Q: What does r²SCAN+rVV10 give for Nd3S2Br5 in Pnma, #62?
A: The E_f is -2.3 eV/atom.

Q: What does r²SCAN+rVV10 give for CsCuScBr6 in P1, #1?
A: The E_f is -1.5 eV/atom.

Task: estimate the DFT (r2SCAN) result for DyCoGa in Pnma, #62.
Answer: E_f -0.5 eV/atom

Task: estimate the DFT (r2SCAN) result for skutterudite Sn3Ir2Se3.
Answer: E_f -0.5 eV/atom

Task: estimate the r²SCAN+rVV10 result for Ba2NiIr in R3m, #160.
Answer: E_f -0.2 eV/atom

Task: estimate the r²SCAN+rVV10 result for K2Nd2US6 in C2/m, #12.
Answer: E_f -2.0 eV/atom

Q: What does DFT (r2SCAN) give for Ca2MnRh3As4 in P-4m2, #115?
A: The E_f is -0.8 eV/atom.

Task: estimate the DFT (r2SCAN) result for ordered K1.5Na0.5MgPb in Pm, #6.
Answer: E_f -0.2 eV/atom

Q: What does DFT (r2SCAN) give for La2Pt3Au4 in Fmmm, #69?
A: The E_f is -0.8 eV/atom.

Q: What does DFT (r2SCAN) give for Ta6RuRh5 in Immm, #71?
A: The E_f is -0.5 eV/atom.

Task: estimate the DFT (r2SCAN) result for KVO2(IO3)2·H2O in P212121, #19.
Answer: E_f -1.2 eV/atom

Q: What does DFT (r2SCAN) give for YMg4Cu2 in Cmmm, #65?
A: The E_f is -0.1 eV/atom.

Q: What does DFT (r2SCAN) give for Ti3MnCo2 in P4/mmm, #123?
A: The E_f is -0.3 eV/atom.

Q: What does DFT (r2SCAN) give for HfNb3Mo2 in P4/mmm, #123?
A: The E_f is -0.1 eV/atom.

Task: estimate the r²SCAN+rVV10 result for Cs2InSb in Amm2, #38.
Answer: E_f -0.5 eV/atom

Q: What does r²SCAN+rVV10 give for C17H13NO in P-1, #2?
A: The E_f is 0.0 eV/atom.

Task: estimate the DFT (r2SCAN) result for MnFe3Co4 in P4/mmm, #123.
Answer: E_f -0.2 eV/atom

Q: What does DFT (r2SCAN) give for NdYbS3 in Cmcm, #63?
A: The E_f is -2.2 eV/atom.

Q: What does DFT (r2SCAN) give for KGaNpO5 in C2/c, #15?
A: The E_f is -2.6 eV/atom.

Task: estimate the r²SCAN+rVV10 result for Cs4PuCl7 in C2/m, #12.
Answer: E_f -2.3 eV/atom

Q: What does DFT (r2SCAN) give for Li4Tm3YS8 in R-3m?
A: The E_f is -2.1 eV/atom.

Task: estimate the DFT (r2SCAN) result for Hf2TaMn9 in R-3m.
Answer: E_f 0.0 eV/atom

Task: estimate the r²SCAN+U result for La2NiInO6 in P21/c, #14.
Answer: E_f -2.6 eV/atom

Q: What does r²SCAN+rVV10 give for Ba13Sn8Si6As22 in I-42m, #121?
A: The E_f is -0.9 eV/atom.

Q: What does DFT (r2SCAN) give for Hf12TiN7 in R-3, #148?
A: The E_f is -1.3 eV/atom.

Q: What does DFT (r2SCAN) give for CaNi5 in Imma, #74?
A: The E_f is -0.1 eV/atom.

Task: estimate the r²SCAN+U result for SrTiF5 in C2/c.
Answer: E_f -3.9 eV/atom

Q: What does DFT (r2SCAN) give for Ta4Nb3Co6 in R-3m, #166?
A: The E_f is -0.1 eV/atom.

Task: estimate the DFT (r2SCAN) result for Sc3Fe8Zn in R3m, #160.
Answer: E_f -0.1 eV/atom

Task: estimate the r²SCAN+rVV10 result for Ag2MnV2Te6 in C2/m, #12.
Answer: E_f -0.3 eV/atom

Q: What does DFT (r2SCAN) give for Cr2RhPt9 in P4/mmm, #123?
A: The E_f is -0.2 eV/atom.

Task: estimate the DFT (r2SCAN) result for BaLa(BO3)2 in C2/c.
Answer: E_f -2.9 eV/atom